Simulation summary

Calculations on Na2Fe(O2)(PO4) in P-1 with r²SCAN+U yield a density of 3.31 g/cm³ and an energy above competing phases of 125 meV/atom. Calculations on CaBe2Ge2-type SrPt₂As₂ with r²SCAN yield a density of 10.41 g/cm³, an energy above competing phases of 77 meV/atom, a cohesive energy of 4.62 eV/atom and a states at Fermi level of 0.61 per eV per atom. With r²SCAN, we obtain for Mn₂TaSn in Fm3̄m a density of 10.47 g/cm³, a cohesive energy of 4.47 eV/atom and a states at Fermi level of 0.346 per eV per atom. With LDA, we obtain for ZrFeAs in P6̄2m a density of 8.53 g/cm³ and a states at Fermi level of 0.91 per eV per atom. Calculations on half-Heusler ErPdSb with GGA-PBE yield a density of 9.29 g/cm³ and an energy above competing phases of -161 meV/atom. Calculations on LiMnRuBr₆ in P312 with r²SCAN+U+rVV10 yield a density of 4.65 g/cm³. Calculations on FeMoO4 in P2/c with r²SCAN yield a density of 4.96 g/cm³, an energy above competing phases of 57 meV/atom, a cohesive energy of 5.49 eV/atom and a states at Fermi level of 0.26 per eV per atom. In experiments on FeMoO4 (β (MnMoO4 type, monoclinic), C2/m), the density is 4.368 g/cm³ (X-ray density). Calculations on KRuO₃ in R3̄ with r²SCAN+rVV10 yield a density of 4.36 g/cm³, an energy above competing phases of 19 meV/atom and a cohesive energy of 4.66 eV/atom. With GGA-PBE, we obtain for Li₂ReN₃ in Imm2 a density of 5.40 g/cm³ and a cohesive energy of 4.90 eV/atom. Calculations on MgBeTe2 in Pna21 with r²SCAN yield a density of 4.31 g/cm³, an energy above competing phases of 37 meV/atom and a cohesive energy of 3.24 eV/atom. With GGA-PBE, we obtain for ScHSe in P63/mmc a density of 4.89 g/cm³, an energy above competing phases of 55 meV/atom and a cohesive energy of 4.20 eV/atom. Calculations on TaNbSi in P4/mbm with GGA-PBE yield a density of 10.23 g/cm³, an energy above competing phases of 20 meV/atom, a cohesive energy of 7.14 eV/atom and a states at Fermi level of 0.58 per eV per atom. With r²SCAN+rVV10, we obtain for TlAlCrF₇ in Pc a density of 5.47 g/cm³, an energy above competing phases of 7 meV/atom and a cohesive energy of 4.83 eV/atom. With r²SCAN, we obtain for LaZnSi in I4₁md a density of 5.73 g/cm³, an energy above competing phases of 16 meV/atom, a cohesive energy of 4.06 eV/atom and a states at Fermi level of 0.61 per eV per atom. Calculations on CaTaMoO₆ in P2₁ with r²SCAN+U yield a density of 5.93 g/cm³ and an energy above competing phases of 97 meV/atom. Calculations on LiMnF₄ in P1 with r²SCAN+U yield a density of 1.99 g/cm³ and an energy above competing phases of 93 meV/atom.